Computed values

Task: estimate the r²SCAN result for 4H-SiC (P63mc) with In on 6.25% of the C sites (3.0×10²¹ cm⁻³) (periodic array of neutral dopants, site beside 4 Si (hexagonal), at the undoped r2SCAN lattice, site symmetry 3m, no spin-orbit coupling) (remark: not checked against measurements; another form is close in energy, and other methods may prefer it).
Answer: mean energy of the In p level in the conduction band (above the valence band edge) 3.09 eV, bottom of the In p level in the conduction band (above the valence band edge) 2.84 eV, top of the In p level in the conduction band (above the valence band edge) 3.50 eV, filling of the In p level in the conduction band 0.0 % and share on In of the In p level in the conduction band 34 %